Simulation summary

Within r2SCAN+rVV10, an isolated Ni adatom on Mo(211) (remark: the slab's magnetism may be an artefact) is found to have a nearest-neighbour distance to Mo at the preferred adsorption site of 2.36 Å, a vertical distance above the outermost atom of the clean surface, at the minimum-energy site of 0.97 Å, a q_Bader at the most stable adsorption site of -0.49 e and an adatom spin moment magnitude (Hirshfeld) at the preferred adsorption site of 0.01 μB.